Computed values

PET-MAD-S 1.6 (machine-learned potential) run on ordered In0.5Al0.5P0.5Sb0.5 (Pmc2_1) finished: bulk elastic modulus = 57 GPa
DFT (PBEsol) run on ZnAu2Sr (R-3m) finished: bulk elastic modulus = 60 GPa
r2SCAN meta-GGA run on ordered LuP0.75Sb0.25 (Cmmm) finished: bulk elastic modulus = 86 GPa
r²SCAN+rVV10 run on GaHgI (P3m1) finished: bulk elastic modulus = 19 GPa